Task: estimate the r2SCAN ΔSCF on r2SCAN+rVV10 geometries result for a surface Ru atom (bonded to 9 Ru, and to N of the adsorbate; 1.2 Å below the adsorbate-free surface's top heavy atom) beside the adsorbed product of the step NH3 → NH2* + H* (NH3 dissociates at a bond to H) on Ru(0001) surface with a 1/4 ML p(2×2) oxygen adlayer in hcp hollow sites (surface coverage 0.99 nm⁻²) (remark: the product may have lower forms).
Answer: Ru 3d5/2 core-level binding energy relative to E_F (calibrated against one experimental peak) 279.79 eV, Ru 3d5/2 CLS relative to the substrate component -0.21 eV, initial-state contribution to the substrate-referenced ruthenium 3d5/2 binding-energy shift -0.18 eV and final-state (screening) contribution to the Ru 3d5/2 binding energy shift from the substrate line -0.03 eV